Computed values

Crystal  System  Theory  Result
calcium and tantalum co-doped tetragonal-phase ZrO2 (P42/nmc), at 3.12% and 6.25% of cation sites, respectively  fully relaxed, single Zr29Ta2CaO64 SQS  r²SCAN+rVV10  effective coordination number of Ta 4.7; mean bond length of Ta 1.951 Å; effective coordination number of Zr 6.7; mean bond length of Zr 2.156 Å; effective coordination number of Ca 7.7; mean bond length of Ca 2.340 Å
antipolar orthorhombic ZrO2 (Pbca) with 3.12% of the cations replaced by Ta and 1.56% of the anions by N  fully relaxed, single Zr31TaO63N SQS  r²SCAN+rVV10  effective coordination number of Ta 6.8; mean bond length of Ta 2.068 Å; effective coordination number of Zr 6.8; mean bond length of Zr 2.150 Å; effective coordination number of N 3.8; mean bond length of N 2.114 Å